formula & symmetry & case & theory & remark & formation energy E_f [eV] \\
\hline
rock-salt HfN & Fm-3m & neutral C interstitial, 32-atom cell, Hf-rich & GGA-PBEsol & doubtful & 4.45 \\
MgS & P63mc & neutral Mg interstitial, 64-atom cell, S-rich & GGA-PBE & doubtful: it includes the strain energy of another functional's geometry & 6.65 \\
Pb2Pd3S2 & R-3m & neutral Pd vacancy (VPd), 28-atom host supercell, chemical potentials taken from the elemental phases & MACE-MPA-0 (machine-learned potential) & - & 0.62 \\
zinc-blende BeSe & F-43m & neutral H interstitial, 54-atom cell, Se-rich & PET-OMat-S (machine-learned potential) & - & 2.18 \\
Ta3Sb & Pm-3n & neutral H interstitial, 32-atom cell, Sb-rich & SevenNet-l3i5 (machine-learned potential) & - & -0.35 \\
Ba3Zr2O7 & I4/mmm & neutral O vacancy (site 2 of 3), 24-atom cell, from the pure elements & GGA-PBEsol & - & 6.41 \\
ScGeBiTe4 & - & neutral antisite Ge on the Te sublattice (GeTe) (next to 3 Bi and 3 Ge) in a sheet, 28-atom host supercell, chemical potentials taken from the elemental phases & MACE-MPA-0 (machine-learned potential) & - & 1.27 \\
Ir2PdCuB2 & Cc & neutral Ir-on-B antisite (next to 1 Cu, 4 Ir and 2 Pd), 24-atom cell, from the pure elements & GGA-PBE & - & 5.16 \\